1. CdPbTe2 [R3m]: HISS effective mass of electrons 0.48 m_e
2. Al$_{6}$AsSb$_{5}$ [Pmm2]: rev-vdW-DF2 (remark: doubtful: it includes the strain energy of another functional's geometry) formation energy from the elements -0.21 eV atom⁻¹
3. Hf$_{3}$Nb$_{5}$Ru$_{4}$ [I4/mmm], +2% axial strain in the [001] direction: r2SCAN meta-GGA length of lattice vector a 4.477 Å, c-axis length 20.84 Å, mass per unit volume 11.17 g/cc, average nearest-neighbor distance 2.796 Å, min. Nb–1NN distance 2.747 Å, d$_{max}$ from Nb to its first coordination shell 3.246 Å
4. cubic BaF2 [Fm-3m], -3% biaxial strain in the (001) plane: GLLB-SC computed bandgap 12.55 eV [lab value: unstrained BaF2 (fluorite, Fm-3m): band gap = 10.59 eV (low temperature)]
5. Ti5MoAl2C4 [P3m1]: DFT (PBEsol) formation energy from the elements -0.78 eV atom⁻¹
6. SnSiC [P-3m1], -1.5% axial strain in the [1-100] direction: SevenNet-0 (machine-learned potential) E(ε) − E(0) 0.724 meV per atom, uniaxial normal stress (compression negative) -0.773 GPa
7. MoPt2-type WPt$_{2}$, P = 12 GPa: HSE06 hybrid DFT lowest zone-centre optic mode frequency (negative when imaginary) 122.6 1/cm
8. Sn2ZnO2Cl2 [C2/m]: r2SCAN+rVV10 volume per atom 19.3 Å³ per atom